crystal  case  theory  remark  C_Q (e²qQ/h) of ⁷¹Ga [MHz]  quadrupole asymmetry parameter η
amorphous Ga-Zn oxide (Ga:Zn = 5:1)  Ga atom (bonded to 5 O; 3.54 Å from the defect) at an O vacancy (charge +2; the missing O was bonded to 3 Ga; nearest metals Ga at 1.9 Å, Ga at 2.2 Å, Ga at 2.3 Å, Ga at 3.0 Å and Ga at 3.5 Å)  r2SCAN  such values missed their lab check; a learned potential made the glass  -14.3  0.18